Computed values

PET-OMAD-S (machine-learned potential) predicts that ordered In0.5Al0.5P in #8 has a formation energy per atom of -0.4 eV atom⁻¹.
r2SCAN gives Ti3TaNbRu5 in Pm a formation energy per atom of -0.6 eV atom⁻¹.
PET-OMat-S (machine-learned potential) gives epsilon-Ag3Sn in #59 a formation energy per atom of 0.0 eV atom⁻¹. In experiments on it, the formation enthalpy is -16.7 kJ/mol (ε, 298 K, nominal composition Ag0.744Sn0.256, tin solution calorimetry).
PET-MAD-S 1.6 (machine-learned potential) gives Ga6N2As3Sb in Cm a formation energy per atom of -0.2 eV atom⁻¹.
PET-OMat-S (machine-learned potential) gives a 2D sheet of Bi2TeSSe a formation energy per atom of -0.3 eV atom⁻¹.
PBE+D4 gives cubic sodium tetrathioantimonate a formation energy per atom of -0.8 eV atom⁻¹.
PBEsol predicts that L21 TiAlRu2 has a formation energy per atom of -0.7 eV atom⁻¹.
r2SCAN gives ordered Sn0.5Si0.5O2 in #20 a formation energy per atom of -2.2 eV atom⁻¹.
PET-OMat-S (machine-learned potential) gives Sn4SSe2Te in #47 a formation energy per atom of -0.4 eV atom⁻¹.
PBE gives MgCdZnTe3 in P63mc (remark: doubtful: it includes the strain energy of another functional's geometry) a formation energy per atom of -0.6 eV atom⁻¹.
revPBE predicts that BaSrHfTiO6 in #25 (remark: doubtful: it includes the strain energy of another functional's geometry) has a formation energy per atom of -3.0 eV atom⁻¹.
PBE gives SnSi2Ge3 in #156 (remark: doubtful: it includes the strain energy of another functional's geometry) a formation energy per atom of 0.1 eV atom⁻¹.
PBE gives Cd8SeS3Te4 in #156 (remark: doubtful: it includes the strain energy of another functional's geometry) a formation energy per atom of -0.5 eV atom⁻¹.
PBEsol predicts that Pb4Si4C5Ge3 in #6 has a formation energy per atom of 0.7 eV atom⁻¹.
PET-MAD-S 1.6+D3(BJ) (machine-learned potential) gives MoSTe in #8 a formation energy per atom of -0.7 eV atom⁻¹.
MACE-MPA-0 (machine-learned potential) gives Sr4CuCoN4 in #12 a formation energy per atom of -0.5 eV atom⁻¹.
MACE-MPA-0 (machine-learned potential) gives TiAl5 in #189 a formation energy per atom of -0.1 eV atom⁻¹.
LDA gives Ni2P2As3F3 in #8 (remark: doubtful: it includes the strain energy of another functional's geometry) a formation energy per atom of -0.6 eV atom⁻¹.
PBE+D3(BJ) gives Be10ZnCdO12 in #1 a formation energy per atom of -2.4 eV atom⁻¹.
PBEsol predicts that GaAlS3 in #12 has a formation energy per atom of -0.8 eV atom⁻¹.
revPBE+D3(BJ) gives InGa5Al2P8 in I-4 (remark: doubtful: it includes the strain energy of another functional's geometry) a formation energy per atom of -0.4 eV atom⁻¹.
PET-OMat-S (machine-learned potential) gives calcium acetylide (CaC2) in #139 a formation energy per atom of -0.1 eV atom⁻¹. In experiments on it, the formation enthalpy is -62.7 kJ/mol (298 K).
MS2 gives BiSbSTe2 in #160 (remark: doubtful: it includes the strain energy of another functional's geometry) a formation energy per atom of -0.2 eV atom⁻¹.
PBE gives ThCr2Si2-type BaRh2As2 (remark: doubtful: it includes the strain energy of another functional's geometry) a formation energy per atom of -0.8 eV atom⁻¹.
rev-vdW-DF2 predicts that a 2D sheet of α-lead monoxide in #129 (thickness 1 layer) has a formation energy per atom of -1.2 eV atom⁻¹.
PET-MAD-S 1.6 (machine-learned potential) gives Ba2CaF6 in P-3m1 a formation energy per atom of -4.2 eV atom⁻¹.
PET-OMAD-S+D3(BJ) (machine-learned potential) predicts that Sn2PtS2Se4 in #8 has a formation energy per atom of -0.4 eV atom⁻¹.
PBEsol predicts that LaSi2NbO8 in #119 has a formation energy per atom of -2.9 eV atom⁻¹.
PBE gives ordered NiGe0.5Si0.5 in #11 a formation energy per atom of -0.4 eV atom⁻¹.
LAK predicts that Sr2HfTiO6 in #127 (remark: doubtful: it includes the strain energy of another functional's geometry) has a formation energy per atom of -3.6 eV atom⁻¹.
PET-OMat-S (machine-learned potential) predicts that Ti2SiGe in P-6m2 has a formation energy per atom of -0.4 eV atom⁻¹.
PET-OMAD-S (machine-learned potential) predicts that Mg2Zn4SSe5 in #156 has a formation energy per atom of -0.9 eV atom⁻¹.